## Ti3AuAl2 [P4/mmm], (110) surface, 8.0 Å film
HSE06 results
calculated band gap: 0.00 eV